DFT results

Crystal  Symmetry  Method  Result
GaVO2  R-3m  r2SCAN  nearest neighbours (V–O) 1.99 Å; nearest neighbours (Ga–O) 2.06 Å
Ge2 I6 Sr1  C2/m  r2SCAN+rVV10  nearest neighbours (Ge–I) 2.96 Å; nearest neighbours (Sr–I) 3.23 Å
F2 Pd1  P2$_1$/c  r2SCAN+rVV10  nearest neighbours (Pd–F) 1.98 Å
Al1 Ba1 Pt1  P4/nmm  r2SCAN+rVV10  nearest neighbours (Pt–Al) 2.53 Å; nearest neighbours (Ba–Pt) 3.36 Å
Mn1 Se2  R$\bar{3}$m  r2SCAN+rVV10  nearest neighbours (Mn–Se) 2.48 Å
ordered SnSe$_{0.75}$S$_{0.25}$  Pm  r2SCAN+rVV10  nearest neighbours (Sn–S) 2.62 Å; nearest neighbours (Sn–Se) 2.75 Å
I6 In1 Zr1  C2  r2SCAN+rVV10  nearest neighbours (Zr–I) 2.87 Å; nearest neighbours (In–I) 3.01 Å
Ir1 Nb1 Se4  Pmn2$_1$  r2SCAN+rVV10  nearest neighbours (Nb–Se) 2.46 Å; nearest neighbours (Ir–Se) 2.50 Å
Pd1 Te4  Pmna  r2SCAN+rVV10  nearest neighbours (Pd–Te) 2.70 Å
argyrodite-type Ag$_7$AsS$_6$  -  r2SCAN  nearest neighbours (As–S) 2.19 Å; nearest neighbours (Ag–S) 2.40 Å
Li2WBr6  R-3  r2SCAN+U+rVV10  nearest neighbours (W–Br) 2.56 Å; nearest neighbours (Li–Br) 2.70 Å
schmitterite (UTeO$_5$)  Pbcm  r2SCAN+rVV10  nearest neighbours (U–O) 1.79 Å; nearest neighbours (Te–O) 1.91 Å